First-principles data

compound & theory & remark & n-type Schottky barrier height [eV] & p-type Schottky barrier height [eV] \\
\hline
RuAl(110) contact to BiAlO$_3$(11-20) & r²SCAN+rVV10 with HSE06 band edges & this method failed a lab check: a barrier's change between two metals on one substrate & 1.13 & 2.55 \\
Pm-3m SrHg(100) on I-4 InPS4(100) & r²SCAN+rVV10 with HSE06 band edges & this method failed a lab check: a barrier's change between two metals on one substrate & 1.35 & 2.12 \\
Al(100) contact to Sb$_2$S$_3$(100) & r²SCAN+rVV10 with HSE06 band edges & this method failed a lab check: a barrier's change between two metals on one substrate & 0.448 & 1.34 \\
LaPd$_3$(111) contact to Li$_2$PdO$_2$(011) & r²SCAN+rVV10 with HSE06 band edges & this method failed a lab check: a barrier's change between two metals on one substrate & 0.759 & 2.49 \\
FeAl$_6$(100) contact to CdCN$_2$(01-12) & r²SCAN+rVV10 with HSE06 band edges & this method failed a lab check: a barrier's change between two metals on one substrate & 1.82 & 1.77 \\
FeNi(100) contact to RbCaF$_3$(110) & r²SCAN+rVV10 with HSE06 band edges & this method failed a lab check: a barrier's change between two metals on one substrate & 2.50 & 6.22 \\
Fm-3m Ir(111) on Pnma BiCuS2(001) & r²SCAN+rVV10 with HSE06 band edges & this method failed a lab check: a barrier's change between two metals on one substrate & 0.356 & 0.846 \\
MnPt(110) contact to YCuS$_2$(101) & r²SCAN+rVV10 with HSE06 band edges & this method failed a lab check: a barrier's change between two metals on one substrate & 1.09 & 1.56 \\
Au(100) contact to BaS(100) & r²SCAN+rVV10 with HSE06 band edges & this method failed a lab check: a barrier's change between two metals on one substrate & 1.03 & 2.03 \\
I4/mmm Pt2Si(100) on P21/c TaON(111) & r²SCAN+rVV10 with HSE06 band edges & this method failed a lab check: a barrier's change between two metals on one substrate & 0.477 & 2.60 \\
Sn(101) contact to NaN$_3$(01-12) & r²SCAN+rVV10 with HSE06 band edges & this method failed a lab check: a barrier's change between two metals on one substrate & 2.92 & 2.31 \\
NbAs$_2$(001) contact to Ag$_3$PS$_4$(010) & r²SCAN+rVV10 with HSE06 band edges & this method failed a lab check: a barrier's change between two metals on one substrate & 0.916 & 1.38 \\